Within HSE, Mg2MnWN4 (P63/mmc) is found to have a net spin moment of 0.00 μB per atom.